Simulation summary

Calculations on Tl3Cd2F7 (I4/mmm) with r2SCAN shifted to the HSE06 gap yield a refractive index at 589 nm (E ⊥ c) of 1.82 and an index of refraction for c-polarized light (589 nm) of 1.84.
With r2SCAN+U+rVV10 shifted to the HSE06 gap, we obtain for sodium manganese indium chloride (NaMnIn2Cl5) (Cmc2_1) a refractive index along the a axis at 589 nm of 2.14, a real part of the refractive index for E ∥ b at 589 nm of 2.11 and an index of refraction for c-polarized light (589 nm) of 2.09.
With r2SCAN shifted to the HSE06 gap, we obtain for strontium ruthenium niobium oxide (Sr4RuNbO8) (Cmmm) a refractive index along the a axis at 589 nm of 1.92, a real part of the refractive index for E ∥ b at 589 nm of 2.18 and an index of refraction for c-polarized light (589 nm) of 1.97.
With r2SCAN shifted to the HSE06 gap, we obtain for cesium barium plutonium oxide (CsBaPuO4) (I4mm) a refractive index at 589 nm (E ⊥ c) of 1.98 and an index of refraction for c-polarized light (589 nm) of 2.08.